Within r2SCAN-D4//ωB97X-D3(BJ), the reaction IrOF$_{4}$(g) → IrOF$_{3}$(g) + F(g) (remark: not checked against measurements) is found to have a BDE(0 K) of 2.90 eV.

Within r2SCAN-D4//ωB97X-D3(BJ), the gas-phase dissociation YCp → Y + Cp (remark: not checked against measurements; a ground state's spin is unsure; an atom's spin-orbit lowering may be too small) is found to have a BDE(0 K) of 3.69 eV.